Simulation summary

HSE gives K3BiS3 (P213) a calculated energy band gap of 3.4 eV.
r2SCAN+rVV10 gives w-BN (No. 186) a K0 of 394 GPa. Experiment gives it a bulk modulus of 400 GPa (wurtzite, 300 K).